| Formula | Method | Calculated Eg [eV] | measured |
|---|---|---|---|
| zinc-blende ZnS | r²SCAN0 | 4.38 | band gap 3.6 eV (β, 0 K) |